Calculated properties

* In3Ga2As3Sb2 (R3m): PET-OMat-S+D3(BJ) (machine-learned potential) (remark: without LO-TO splitting) highest zone-center phonon frequency 243 cm⁻¹
* ordered Ga0.2Al0.8P0.8As0.2 (Cm, no. 8): DFT-PBE (remark: without LO-TO splitting) highest zone-center phonon frequency 428 cm⁻¹
* ZrMoN2 (P-6m2, no. 187): DFT-PBEsol (remark: without LO-TO splitting) highest zone-center phonon frequency 564 cm⁻¹
* ordered Ge0.5SiSn0.5C (I-4m2, no. 119): PET-MAD-S 1.6 (machine-learned potential) (remark: without LO-TO splitting) highest zone-center phonon frequency 671 cm⁻¹
* La3Sc (Imm2, no. 44): PET-OMat-S (machine-learned potential) (remark: without LO-TO splitting) highest zone-center phonon frequency 116 cm⁻¹
* ordered AlP0.2As0.8 (Cm, no. 8): DFT-PBEsol (remark: without LO-TO splitting) highest zone-center phonon frequency 413 cm⁻¹
* CeOS (P3m1, no. 156): MACE-MPA-0+D3(BJ) (machine-learned potential) (remark: without LO-TO splitting) highest zone-center phonon frequency 380 cm⁻¹
* ordered NiGe0.5Si0.5 (P21/m, no. 11): PET-OMat-S (machine-learned potential) (remark: without LO-TO splitting) highest zone-center phonon frequency 374 cm⁻¹